Compound	System	Method	Remark	Density of states within about 0.4 eV of the Fermi energy [states/eV per atom]
hR3-CaSi₂	under -1.2% of biaxial strain in the (0001) plane	r2SCAN meta-GGA	doubtful	0.169